{"formula": "Ga2GeS", "sg": "R-3m", "case": "on the lattice of Sc2GeS", "xc": "hybrid DFT (HSE06)", "lowest optical phonon at the zone centre (negative if imaginary) [cm⁻¹]": -89.67}
{"formula": "BiAg6Sb", "sg": "Pmm2", "xc": "DFT (PBEsol)", "volume [Å³/atom]": 19.2}
{"formula": "Ni3Fe", "sg": "I4/mmm", "xc": "hybrid DFT (HSE06)", "calculated band gap [eV]": 0.00}
{"formula": "InYLi2SeS3", "sg": "Pm", "xc": "DFT (PBEsol)", "remark": "without LO-TO splitting", "highest zone-center phonon frequency [cm-1]": 308}
{"formula": "CuMo3", "sg": "P2/m", "xc": "HSE12s", "remark": "without LO-TO splitting", "highest zone-center phonon frequency [cm-1]": 244}
{"formula": "ordered Ta0.5Nb0.5Au4", "sg": "Cmmm", "xc": "DFT (r2SCAN)", "density [g/cm³]": 17.55, "mean distance to the nearest neighbour [Å]": 2.881, "lattice constant a [Å]": 4.155, "lattice constant b [Å]": 20.28, "lattice constant c [Å]": 4.154, "mean distance from Ta to its 12 nearest neighbours [Å]": 2.884}
{"formula": "Cu2Pt4Sc2B", "sg": "I4/mmm", "xc": "SevenNet-0 (machine-learned potential)", "volume [Å³/atom]": 14.7}
{"formula": "SnGaSb", "sg": "P-3m1", "xc": "OFR2", "density of states within about 0.2 eV of the Fermi level [states/eV per atom]": 0.025}
{"formula": "Pb4MgSe4S", "sg": "Immm", "xc": "PBE0", "calculated band gap [eV]": 1.37}
{"formula": "Y4AsBiSb2", "sg": "Cmmm", "xc": "r²SCAN+SOC", "density of states within about 0.2 eV of the Fermi level [states/eV per atom]": 0.136}
{"formula": "Sr2SnO3F2", "sg": "P4/nmm", "xc": "DFT (r2SCAN)", "formation energy [eV/atom]": -3.02}
{"formula": "L12 Pd3Cr", "case": "+4.5% shear strain between [110] and [001]", "xc": "BLYP", "remark": "not the ground state", "net magnetic moment [μB/atom]": 0.78}
{"formula": "NiBaBr6", "sg": "R-3m", "xc": "PET-MAD-S 1.6 (machine-learned potential)", "shear modulus (Hill average) [GPa]": 10.07, "Young's modulus (Hill average) [GPa]": 26.27, "elastic constant C11 [GPa]": 26.30, "elastic constant C12 [GPa]": 16.33, "elastic constant C13 [GPa]": 17.47, "elastic constant C33 [GPa]": 59.40}
{"formula": "ZnRhRuV", "sg": "F-43m", "xc": "MACE-MPA-0 (machine-learned potential)", "lowest optical phonon at the zone centre (negative if imaginary) [cm⁻¹]": 160.1}
{"formula": "CaO", "sg": "P6_3/mmc", "case": "-0.75% biaxial strain in the (0001) plane", "xc": "DFT-LDA", "energy relative to the unstrained cell [meV/atom]": 1.409, "mean in-plane stress, positive in tension [GPa]": -2.359}
{"formula": "Mo2VS5Se", "sg": "P3m1", "case": "on the lattice of WMo2S5Se", "xc": "r²SCAN+D3(BJ)", "remark": "without LO-TO splitting", "highest zone-center phonon frequency [cm-1]": 469}
{"formula": "Ag2Y2Ba2S4TeSe", "sg": "Amm2", "xc": "DFT (PBEsol)", "highest zone-centre vibration of the computed cell [cm⁻¹]": 269.5}
{"formula": "GaInBP3", "sg": "P3m1", "xc": "MACE-MPA-0 (machine-learned potential)", "bulk modulus [GPa]": 77}
{"formula": "NbTiGeC", "sg": "P6_3mc", "xc": "DFT (PBEsol)", "volume [Å³/atom]": 13.5}
{"formula": "Cs2PdBr3Cl", "sg": "Amm2", "xc": "PET-MAD-S 1.6+D3(BJ) (machine-learned potential)", "remark": "without LO-TO splitting", "highest zone-center phonon frequency [cm-1]": 291}
{"formula": "BiIr4Sb3P4", "sg": "P1", "xc": "HSE12", "calculated band gap [eV]": 1.20}
{"formula": "MoZnF6", "sg": "R-3", "xc": "DFT (PBEsol)", "largest spin moment on one atom [μB]": 1.240}
{"formula": "cubic BN", "xc": "GLLB-SC", "calculated band gap [eV]": 6.64, "measured": "band gap = 6.4 eV (zincblende, 300 K, indirect)"}
{"formula": "Mo2AgLaO8", "sg": "I-4", "case": "-1.5% biaxial strain in the (001) plane", "xc": "DFT (PBEsol)", "energy relative to the unstrained cell [meV/atom]": 2.788, "mean in-plane stress, positive in tension [GPa]": -2.241}